Calculated properties

Nb8LiO10 in I41/amd / DFT-r2SCAN / first-neighbor distance r(Li–O) 1.95 Å / first-neighbor distance r(Nb–O) 2.05 Å